Simulation summary

* Pb3Cd2S2Te3 (Cm, no. 8): GW (G₀W₀@r²SCAN) calculated band gap 0.7 eV
* Zr2RhCo (R-3m, no. 166): DFT-HSE06 calculated band gap 0.0 eV